Calculated properties

We ran vdW-DF-cx on VSe5 (space group #63) (spins ferromagnetic) and found that its theoretical band gap is 0.00 eV.

We ran r²SCAN on W3MoCu2Al10 (space group #123) (-1% biaxial strain in the (001) plane) and found that its V/N is 14.2 A^3/atom.

We ran rev-vdW-DF2 on ordered Sn0.625Ge0.375O (space group #99) and found that its a is 3.756 angstrom, its unit-cell edge length c is 18.73 angstrom, its crystallographic density D_x is 5.904 g cm⁻³, its mean distance to the closest neighbouring atom is 2.164 angstrom, its shortest bond length from Sn to its first coordination sphere is 2.218 angstrom and its longest Sn–X distance (X = first-shell neighbor) is 2.231 angstrom.

We ran r²SCAN on monoclinic Ni3Se4 and found that its average first-shell bond length around the Ni site is 2.495 angstrom.

When BaMgAu (space group #189) (+1.5% uniaxial strain along [11-20]) is calculated with GGA-PBEsol, the V/N is 28.1 A^3/atom.

We ran HSE06+D3 on Lu2S3 (space group #166) (+1% biaxial strain in the (0001) plane) and found that its electron band mass is 0.58 m0.

When Na2SnCl4 (space group #65) is calculated with GGA-PBEsol, the lowest zone-center optical phonon frequency (negative if imaginary) is 46.57 cm⁻¹.

We ran HSE06+D3 on C7H5Sb (space group #7) and found that its theoretical smallest valence-to-conduction band gap at the same k-point is 2.842 eV.

We ran DFT-LDA on Ni3In2Bi (space group #191) (+2.25% biaxial strain in the (0001) plane) and found that its theoretical band gap is 0.00 eV.

When CrMn2AuN (space group #123) is calculated with GGA-PBEsol, the V/N is 11.8 A^3/atom.

We ran r2SCAN+D3(BJ) on C10H10Br4N2Zn (space group P21/c) (on the lattice of C10H10Cl4N2Zn) and found that its theoretical band gap is 2.02 eV.

When rock-salt YN (+2% uniaxial strain along [001], other dimensions held) is calculated with GGA-PBEsol, the strain energy per atom is 5.686 meV atom⁻¹ and the applied uniaxial stress (σ > 0 for tension) is 6.171 GPa.